Computed values

- monoclinic K₄ZnNiSe₄ (C2/m, #12): SevenNet-l3i5 (machine-learned potential) (remark: doubtful: the cell and its end members may not have kept one structure) enthalpy of mixing ΔH_mix from the Immm end members K₂NiSe₂ and K₂ZnSe₂ 5.984 meV atom⁻¹